First-principles data

Sr5Si2Bi (space group No. 140), neutral Bi-site vacancy, 32-site supercell, all Δμ = 0 relative to the elemental phases
functional: DFT-PBEsol
remark: doubtful: it relaxed to a cell whose proportions differ from the given one's by over 8%
formation energy: 3.2 eV

TlNa2PS4 (space group No. 121), neutral Na-site vacancy, 32-site supercell, all Δμ = 0 relative to the elemental phases
functional: DFT-HSE06
remark: doubtful: it includes the strain energy of another functional's geometry
formation energy: 3.5 eV

AlCuTe2, neutral Al-site vacancy in a sheet, 36-site supercell, all Δμ = 0 relative to the elemental phases
functional: DFT-HSE06
remark: doubtful: it includes the strain energy of another functional's geometry
formation energy: 2.9 eV

Ga2NP (space group No. 8), neutral Ga-site vacancy (site 1 of 4), 32-site supercell, all Δμ = 0 relative to the elemental phases
functional: DFT-r2SCAN
formation energy: 2.8 eV